{"compound": "Y4Cd4AlGa3", "space_group": "Imm2, #44", "method": "r²SCAN", "average distance from Ga to its 3 nearest neighbors [angstrom]": 2.673}
{"compound": "Ba6AlGa3Ge2Si2", "space_group": "P1, #1", "method": "r²SCAN", "average distance from Ga to its 3 nearest neighbors [angstrom]": 2.540}
{"compound": "In3Al2GaN5As", "space_group": "Cm", "method": "r²SCAN", "average distance from Ga to its 3 nearest neighbors [angstrom]": 2.065, "average distance from Al to its 3 nearest neighbors [angstrom]": 1.991}